DFT results

Task: estimate the DFT-r2SCAN result for titanium tantalum antimonide (Ti<sub>2</sub>TaSb) (space group P4/mmm).
Answer: density of states within about 0.2 eV of the Fermi energy 0.718 states/eV per atom and mean carrier speed at the Fermi energy 3.467 10⁵ m/s

Q: What does optB88-vdW give for the (110) surface plane of Nb-Rh compound Nb<sub>3</sub>Rh (space group Fm-3m) (9.0 Å thick layer)?
A: The density of states within about 0.2 eV of the Fermi energy is 0.913 states/eV per atom.